| compound | symmetry | case | functional | remark | result |
|---|---|---|---|---|---|
| Sr2GeS3 | C2/c, no. 15 | - | WC | - | hole effective mass (harmonic mean over directions) 1.012 m0 |
| MgCdZnSe3 | P63mc, no. 186 | - | PBEsol+U | - | hole effective mass (harmonic mean over directions) 0.341 m0 |
| CsRbVF2Br4 | I-4m2, no. 119 | - | PBEsol | - | hole effective mass (harmonic mean over directions) 3.607 m0; largest on-site spin moment 0.947 μB |
| Cd3Zn2Se2Te3 | R3m, no. 160 | +6.75% shear strain between [1-100] and [0001] | PBEsol | doubtful: the gap is so narrow that the bands may be inverted | hole effective mass (harmonic mean over directions) 0.212 m0 |
| ordered Hf0.5Ti0.5O2 | Pm, no. 6 | on the lattice of HfZrO4 | HSE06 | doubtful | hole effective mass (harmonic mean over directions) 1.243 m0 |
| tetragonal BaTiO3 | P4mm, no. 99 | - | GLLB-SC | doubtful | hole effective mass (harmonic mean over directions) 1.541 m0 |
| ordered Cs0.5K2.5Sb | P3m1, no. 156 | - | r²SCAN | doubtful | hole effective mass (harmonic mean over directions) 1.748 m0; ΘD (elastic) 143.0 K |
| C4H7N3Te2 | P21/c, no. 14 | - | r2SCAN+D3(BJ) | doubtful: the cells may differ in a second way, such as a distortion that only some of them made, so their differences needn't come from the stated change | hole effective mass (harmonic mean over directions) 1.016 m0 |
| Lu2Pt2O7 | Fd-3m, no. 227 | -1.2% biaxial strain in the (111) plane | r²SCAN | - | hole effective mass (harmonic mean over directions) 1.409 m0; median optical transition energy 5.899 eV; strain energy Es 4.797 meV per atom; average in-plane stress (tensile positive) -4.962 GPa |
| MgZrN2 | P3m1, no. 156 | - | PBEsol | doubtful | hole effective mass (harmonic mean over directions) 0.549 m0 |
| C3H6N6O5 | P21/c | at 6 GPa | r²SCAN | - | hole effective mass (harmonic mean over directions) 5.098 m0 |
| Sc2NbSbO8 | Cmmm, no. 65 | on the lattice of Sc2BiSbO8 | r2SCAN+rVV10 | - | hole effective mass (harmonic mean over directions) 1.951 m0 |